Calculated properties

formula; system; method; remark; result
reaction Al(acac)Cl* → Al(acac)* + Cl* on Al-terminated RuAl(100); acac: acetylacetonate; rev-vdW-DF2; the saddle has no imaginary mode on a rigid slab; "Al-Cl distance in the transition state (breaking bond) 3.65 Å; net Bader charge on the adsorbate in the transition state -2.50 e; zero-point correction to the forward barrier -0.04 eV"
clean (110) facet of W; "reaction Ta(NMe2)5 → Ta(NMe2)4* + NMe2* (Ta(NMe2)5 = pentakis(dimethylamido)tantalum) at a full inhibitor layer of acetic acid (bound by AcOH → C2H3O2* + ½ H2; 7.4 per nm²), surface cell area 1.48 nm², p = 10 Pa"; transition-state theory on optB88-vdW//r2SCAN+rVV10; "not checked against measurements; a surface atom is drawn up, over an unknown barrier; from a constrained structure, not a true saddle; the final products' energy is unknown; the inhibitors move aside, over an unknown barrier; with estimated vibrations"; "log10 of the net rate per site in s⁻¹, ignoring competing reactions (150 °C) -85.0; log10 of the net rate per site in s⁻¹, ignoring competing reactions (250 °C) -69.9; log10 of the net rate per site in s⁻¹, ignoring competing reactions (350 °C) -59.7"